Computed values

Crystal	Space group	Case	Method	Calculated energy band gap [eV]
LaAlSi2	P-3m1	(11-20) surface, 10.4 Å film	DFT-HSE06	0.00
Pb3SSe2	C2/c	-	DFT-PBEsol	0.17
Mg4HgPbSe4Te2	Cm	-	DD-RSH-CAM	1.98
MgCdSSe	Pmc21	-	DD-RSH-CAM	3.38